Q: What does r2SCAN+rVV10 give for a (331) slab of CaLaGa3S7 [No. 35]?
A: The surface energy is 0.74 J m⁻².

Q: What does r2SCAN+rVV10 give for a (102) slab of Cd3ZnSe4 [No. 121]?
A: The ionization potential is 5.95 eV.

Q: What does r2SCAN+rVV10, without spin-orbit coupling, over all directions give for RbTlSiS3 [No. 12]?
A: The electron effective mass is 1.09 m_e.

Q: What does r2SCAN, from the elastic constants give for Be2Ge2As3P [No. 5]?
A: The compressional wave speed in the polycrystal is 5.98 km s⁻¹, the polycrystalline shear wave velocity v_s is 3.68 km s⁻¹ and the elastic Debye temperature is 449 K.

Task: estimate the r2SCAN+rVV10 result for BaAg2SiTe4 [No. 23].
Answer: total magnetic moment per atom 0.00 μB per atom

Q: What does HSE06 give for beta-YF3?
A: The enthalpy of formation is -4.33 eV per atom.
Experimentally, it has a formation enthalpy of -4.4535 eV/atom (298 K).

Q: What does r²SCAN give for a (10-12) slab of YHf2N3 [No. 164]?
A: The work function Φ is 1.77 eV.

Task: estimate the phonons alone in r2SCAN, at 300 K result for YMgPd [No. 189].
Answer: electron MFP at room temperature (r²SCAN, incl. SOC correction if any) 4.1 nm and phonon contribution to the electrical resistivity at room temperature at the r2SCAN level, with any spin-orbit coupling (SOC) correction included 57.38 μΩ-cm

Task: estimate the Meep, on r2SCAN result for V4AlGeC2 [No. 187].
Answer: dense L/S contrast of the mask 91.9 % and best focus (BF) difference between two pitches on the photomask 7.2 nm

Q: What does r2SCAN+DMFT at 600 K with a fixed double counting give for L10 NiPt (double counting: fixed, kelvin: 600, wavelength: 300)?
A: The energy gap of the paramagnetic phase in the DMFT optical-response calculation is 0.0 eV, the reflectivity at 300 nm (DMFT) is 53 %, the DMFT absorption coefficient at 300 nm is 105.3 per μm, the optical spectral weight ratio SW_DMFT/SW_band (0.5 eV cutoff) is 81 %, the solar absorptance α_s of the smooth metallic surface (DMFT) is 25 % and the T_vis of a 10 nm metal film from DMFT is 20 %.
Experiment gives Pt0.5Ni0.5 (alloy, disordered fcc, Fm-3m) a band gap of 0 eV (a metal, no gap).

Q: What does r2SCAN+rVV10 give for high-temperature hexagonal BaAl2O4?
A: The bulk elastic modulus is 97 GPa.

Q: What does time-dependent r2SCAN give for ThAl2 [No. 227]?
A: The TDDFT principal electron energy-loss peak position is 14.9 eV.

Q: What does r²SCAN give for LiMgH3 [No. 161]?
A: The calculated density is 1.22 g/cm^3, the energy above the convex hull of competing phases is 9 meV per atom and the E_coh per atom is 2.40 eV per atom.

Q: What does r²SCAN give for Sc2Zr5O13 [No. 146]?
A: The calculated density is 5.45 g/cm^3, the energy above the convex hull of competing phases is 38 meV per atom and the E_coh per atom is 7.40 eV per atom.
As measured, Sc2Zr5O13 (R-3) has a density of 5420 kg/m³.

Task: estimate the G₀W₀@r2SCAN result for Ca2Ge [No. 62] (start: r²SCAN).
Answer: lowest direct QP gap from one-shot GW starting from r2SCAN 0.92 eV and direct QP gap minus fundamental QP gap (G_0W_0 from r2SCAN) 0.00 eV

Task: estimate the r²SCAN result for PbIn2O5 [No. 62].
Answer: enthalpy of formation -1.40 eV per atom